PBEsol predicts that PtAuSi2 [#11] (remark: doubtful: it includes the strain energy of another functional's geometry) has a formation energy of -0.29 eV/atom.

PET-OMat-S (machine-learned potential) predicts that YSc2In3N6 [#8] has a volume of 12.8 Å³/atom.